DFT results

crystal, space group, case, theory, remark, result
Ga2 Gd1(11-20) surface, "P6/mmm, hexagonal", 6.3 Å thick, HSE12s, -, vacuum work function 4.26 eV
Ag1 Cu4 Pd1 Sn2, "Pm, monoclinic", "neutral vacant Cu site (site 3 of 4), 32-atom supercell", DFT-HSE06, -, electronic DOS in a window of about ±0.4 eV centered on the Fermi energy 0.263 states/eV per atom
V3CoNi2Si3, P3m1, "(11-20) surface, 5.6 Å film", DFT-r2SCAN, -, surface energy per unit area 1.68 J/m^2
BaCuPS4, I-4, "(100) surface, 6.8 Å film", AM05, doubtful: it includes the strain energy of another functional's geometry, surface energy per unit area 0.14 J/m^2
Br4 Cl2 Mn1 Tl2(101) surface, "I4/mmm, tetragonal", 22.8 Å thick, HISS, -, E_vac − E_CBM 6.35 eV
ordered Sn0.8Ge0.2Se2, "C2/m, monoclinic", "two-dimensional crystal, 2 ML", rVV10, -, VBM depth below vacuum 6.03 eV
NbFeS5, P21/m, "sheet, 1 layer", rVV10, -, E_f -0.67 eV per atom
Ag1 Mg2 Y3(110) surface, "P4/mmm, tetragonal", 7.8 Å thick, BEEF-vdW, -, electronic DOS in a window of about ±0.2 eV centered on the Fermi energy 1.272 states/eV per atom
CoNi5, P4/mmm, "(110) surface, 5.2 Å film", DFT-PBEsol, doubtful, electronic DOS in a window of about ±0.2 eV centered on the Fermi energy 1.597 states/eV per atom; DOS spin polarization near E_F -68.57 %
C1 Si1, "Cm, monoclinic", "B on the C site (site 3 of 7), 7.14% B doping", DFT-PBEsol, -, electronic DOS in a window of about ±0.4 eV centered on the Fermi energy 0.055 states/eV per atom
Ac1 Bi2 K1 Li2, "P-3m1, trigonal", "Zn on the Li site, 1/8 substitution", rev-vdW-DF2, doubtful: it includes the strain energy of another functional's geometry, substitution energy E_sub 0.95 eV
Mg2 Pd8 Pt3, "P-1, triclinic", "neutral Pt-on-Pd antisite (next to 2 Mg, 8 Pd and 2 Pt), 26-atom supercell", DFT-HSE06, -, electronic DOS in a window of about ±0.4 eV centered on the Fermi energy 0.761 states/eV per atom
Ca3 Cu1 Pd1, "P21/m, monoclinic", -, DFT-HSE06, doubtful: it includes the strain energy of another functional's geometry, E_f -0.38 eV per atom
C2 Mo1 Nb1, "P-62m, hexagonal", -, r2SCAN+rVV10, -, electronic DOS in a window of about ±0.4 eV centered on the Fermi energy 0.550 states/eV per atom; mixing energy relative to MoC and NbC in the P-6m2 structure 13.25 meV/atom
ordered Si0.125Ge0.875, "Cm, monoclinic", -, DFT-r2SCAN, -, cell volume per atom 22.4 A^3/atom
C1 La5 Se4, "I4, tetragonal", "neutral H interstitial, 40-atom simulation cell, with respect to the elemental phases", r2SCAN+SOC, doubtful: it includes the strain energy of another functional's geometry, formation energy -0.35 eV